Computed values

PBEsol run on C54 TiSi2(001) / 7 atomic planes of Ti-terminated rock-salt TiN(111) / C54 TiSi2(001) junction, listed from the bottom up, matched at 3:7:3 surface cells, strained by up to 3%, each crystal's close-packed rows turned from the last one's by 18° then 18°, with a the shortest axis and c the longest (remark: the same calculation in r2SCAN missed its lab check; an idealized interface) finished: work of adhesion (between the TiN and the upper TiSi2) = 4.02 J/m²